Calculated properties

When the yttrium nickel gallium silicide YNi2GaSi (space group P4/nmm, No. 129) is calculated with r2SCAN, the absorption of a small sphere in water (400 to 700 nm) is 24 μm²/μm³ and the absorption of a small sphere in water (700 to 1350 nm) is 6.9 μm²/μm³.

When the Ta-Nb-W compound TaNb2W3 (space group P4/mmm, No. 123) is calculated with r2SCAN, the absorption of a small sphere in water (400 to 700 nm) is 13 μm²/μm³ and the absorption of a small sphere in water (700 to 1350 nm) is 4.2 μm²/μm³.

When the Sc-Ni-Cu compound Sc2Ni2Cu (space group C2/c, No. 15) is calculated with r2SCAN, the absorption of a small sphere in water (400 to 700 nm) is 16 μm²/μm³ and the absorption of a small sphere in water (700 to 1350 nm) is 5.2 μm²/μm³.

We ran r2SCAN on the Mg-Zr-Ti compound Mg3Zr2Ti2 (space group Cmmm, No. 65) and found that its absorption of a small sphere in water (400 to 700 nm) is 11 μm²/μm³ and its absorption of a small sphere in water (700 to 1350 nm) is 3.1 μm²/μm³.

We ran r2SCAN on Sc2Mg2Ag2AuTl (space group P-4m2, No. 115) and found that its absorption of a small sphere in water (400 to 700 nm) is 20 μm²/μm³ and its absorption of a small sphere in water (700 to 1350 nm) is 6.1 μm²/μm³.

We ran r2SCAN on the Nb-Ni-Ru compound Nb6NiRu5 (space group C2/m, No. 12) and found that its absorption of a small sphere in water (400 to 700 nm) is 8.1 μm²/μm³ and its absorption of a small sphere in water (700 to 1350 nm) is 3.3 μm²/μm³.

When the magnesium rhodium phosphide Mg2Rh3P (space group R-3m, No. 166) is calculated with r2SCAN, the absorption of a small sphere in water (400 to 700 nm) is 15 μm²/μm³ and the absorption of a small sphere in water (700 to 1350 nm) is 4.9 μm²/μm³.

When the Sr-Au-Bi compound Sr3Au4Bi4 (space group Immm, No. 71) is calculated with r²SCAN+rVV10, the absorption of a small sphere in water (400 to 700 nm) is 15 μm²/μm³ and the absorption of a small sphere in water (700 to 1350 nm) is 7.8 μm²/μm³.

We ran r2SCAN on Pt8Ge2B (space group C2/m, No. 12) and found that its absorption of a small sphere in water (400 to 700 nm) is 15 μm²/μm³ and its absorption of a small sphere in water (700 to 1350 nm) is 4.4 μm²/μm³.

When Zr2TaAu (space group Pmmm) is calculated with r2SCAN, the absorption of a small sphere in water (400 to 700 nm) is 16 μm²/μm³ and the absorption of a small sphere in water (700 to 1350 nm) is 4.6 μm²/μm³.

When the La-Zn-Sn compound LaZnSn2 (space group P4/nmm, No. 129) is calculated with r2SCAN, the absorption of a small sphere in water (400 to 700 nm) is 13 μm²/μm³ and the absorption of a small sphere in water (700 to 1350 nm) is 6.5 μm²/μm³.

When AgSb2Te3 (space group Immm, No. 71) is calculated with r²SCAN+rVV10, the absorption of a small sphere in water (400 to 700 nm) is 9.5 μm²/μm³ and the absorption of a small sphere in water (700 to 1350 nm) is 2.0 μm²/μm³.

When the Ca-Pt-Au compound Ca3Pt2Au (space group Cmmm, No. 65) is calculated with r2SCAN, the absorption of a small sphere in water (400 to 700 nm) is 29 μm²/μm³ and the absorption of a small sphere in water (700 to 1350 nm) is 4.5 μm²/μm³.

When the Hf-Zr-Ni-Al compound HfZrNi4Al2 (space group P-6m2, No. 187) is calculated with r2SCAN, the absorption of a small sphere in water (400 to 700 nm) is 13 μm²/μm³ and the absorption of a small sphere in water (700 to 1350 nm) is 7.6 μm²/μm³.

We ran r2SCAN on the Sc-Cu-Ga compound Sc4Cu2Ga5 (space group P2/m, No. 10) and found that its absorption of a small sphere in water (400 to 700 nm) is 17 μm²/μm³ and its absorption of a small sphere in water (700 to 1350 nm) is 6.1 μm²/μm³.

We ran r2SCAN on DyAsS (space group Pnma) and found that its absorption of a small sphere in water (400 to 700 nm) is 15 μm²/μm³ and its absorption of a small sphere in water (700 to 1350 nm) is 3.3 μm²/μm³.

When the lanthanum platinum zinc boride La2Pt6ZnB (space group R-3m, No. 166) is calculated with r2SCAN, the absorption of a small sphere in water (400 to 700 nm) is 14 μm²/μm³ and the absorption of a small sphere in water (700 to 1350 nm) is 4.2 μm²/μm³.

When the Y-Fe-Ni compound YFeNi4 (space group P-6m2, No. 187) is calculated with r2SCAN, the absorption of a small sphere in water (400 to 700 nm) is 15 μm²/μm³ and the absorption of a small sphere in water (700 to 1350 nm) is 3.9 μm²/μm³.

We ran r2SCAN on the La-Rh-Ag compound La5RhAg4 (space group P4/mmm, No. 123) and found that its absorption of a small sphere in water (400 to 700 nm) is 22 μm²/μm³ and its absorption of a small sphere in water (700 to 1350 nm) is 8.4 μm²/μm³.

When the zirconium nickel germanide ZrNi2Ge3 (space group I4/mmm, No. 139) is calculated with r2SCAN, the absorption of a small sphere in water (400 to 700 nm) is 12 μm²/μm³ and the absorption of a small sphere in water (700 to 1350 nm) is 4.2 μm²/μm³.

When the barium titanium selenide BaTiSe3 (space group P6_3/mmc, No. 194) is calculated with r²SCAN+rVV10, the absorption of a small sphere in water (400 to 700 nm) is 12 μm²/μm³ and the absorption of a small sphere in water (700 to 1350 nm) is 4.8 μm²/μm³.

We ran r2SCAN on the dysprosium manganese silicide DyMn2Si2 (space group I4/mmm, No. 139) and found that its absorption of a small sphere in water (400 to 700 nm) is 15 μm²/μm³ and its absorption of a small sphere in water (700 to 1350 nm) is 5.3 μm²/μm³.

We ran r2SCAN on Ca2HfZrP4 (space group P2/m) and found that its absorption of a small sphere in water (400 to 700 nm) is 17 μm²/μm³ and its absorption of a small sphere in water (700 to 1350 nm) is 3.8 μm²/μm³.

We ran r2SCAN on the Sc-Zn-Ga compound Sc2Zn2Ga (space group Cmmm, No. 65) and found that its absorption of a small sphere in water (400 to 700 nm) is 18 μm²/μm³ and its absorption of a small sphere in water (700 to 1350 nm) is 7.5 μm²/μm³.

When the La-Ni-Zn compound LaNiZn11 (space group C2/m, No. 12) is calculated with r2SCAN, the absorption of a small sphere in water (400 to 700 nm) is 12 μm²/μm³ and the absorption of a small sphere in water (700 to 1350 nm) is 4.0 μm²/μm³.

We ran r2SCAN on La3PdPt3 (space group Imm2) and found that its absorption of a small sphere in water (400 to 700 nm) is 12 μm²/μm³ and its absorption of a small sphere in water (700 to 1350 nm) is 7.8 μm²/μm³.

When the Sc-Ni-Sn compound Sc6Ni5Sn (space group Cmmm, No. 65) is calculated with r2SCAN, the absorption of a small sphere in water (400 to 700 nm) is 16 μm²/μm³ and the absorption of a small sphere in water (700 to 1350 nm) is 12 μm²/μm³.

When the titanium niobium phosphide Ti5Nb5P6 (space group Amm2, No. 38) is calculated with r2SCAN, the absorption of a small sphere in water (400 to 700 nm) is 12 μm²/μm³ and the absorption of a small sphere in water (700 to 1350 nm) is 3.9 μm²/μm³.

When Ti2VMo (space group F-43m) is calculated with r2SCAN, the absorption of a small sphere in water (400 to 700 nm) is 13 μm²/μm³ and the absorption of a small sphere in water (700 to 1350 nm) is 4.4 μm²/μm³.

We ran r2SCAN on the Ac-Pt-Sn compound AcPtSn2 (space group Cmcm, No. 63) and found that its absorption of a small sphere in water (400 to 700 nm) is 16 μm²/μm³ and its absorption of a small sphere in water (700 to 1350 nm) is 6.9 μm²/μm³.

When the Ca-Au-Al compound Ca2AuAl3 (space group P6_3/mmc, No. 194) is calculated with r2SCAN, the absorption of a small sphere in water (400 to 700 nm) is 15 μm²/μm³ and the absorption of a small sphere in water (700 to 1350 nm) is 4.8 μm²/μm³.

When the Ca-La-Mg-Ag compound CaLaMg2Ag4 (space group R-3m, No. 166) is calculated with r2SCAN, the absorption of a small sphere in water (400 to 700 nm) is 38 μm²/μm³ and the absorption of a small sphere in water (700 to 1350 nm) is 4.3 μm²/μm³.